r²SCAN run on an extra F atom in amorphous Ta50Si20N30, in one cell, at the highest saddle of the easiest endless path, with nearby atoms Ta 2.11, Ta 2.17, N 2.31, N 2.37, Ta 2.40, Ta 2.48, Ta 2.65 Å away (remark: a learned potential made the glass) finished: Bader charge on F = -0.82 e, approximate partial atomic volume of fluorine = 12.8 Å³, max. host atom displacement (N moves most) = 0.60 Å
r2SCAN on r2SCAN+rVV10 geometries run on hydroxylated anatase TiO2(001) slab with 4.7 terminally bound OH per nm² of surface, F atom (bonded to Xe; accepting an H bond from O) of intact adsorbed XeF2, surface coverage 0.78 nm⁻² (remark: the real surface's full reconstruction is left out; at best metastable, as a reacted form is lower) finished: Bader atomic charge q(F) in the electronic ground state = -0.60 e
r²SCAN run on molybdenum disilicide (I4/mmm), fluorine trapped by the silicon vacancy, F coordinated by 1 Mo and 4 Si finished: Bader charge on F = -0.78 e, V_Bader(F) = 9.5 Å³
r2SCAN on r2SCAN+rVV10 geometries run on surface-hydroxylated m-HfO2(001) (7.6 OH_br/nm²), F atom (bonded to Hf of the surface) of reacted ClF3 (split into ClF2 (on Hf and O) and F (on Hf)), surface coverage 0.95 nm⁻² (remark: other products may be lower) finished: Bader atomic charge q(F) in the electronic ground state = -0.74 e, net Bader charge of the core-ionized fluorine atom, core-hole charge included = 0.02 e, gain in QTAIM electron population of the adsorbate due to the core hole (exaggerates the charge transfer) = 0.20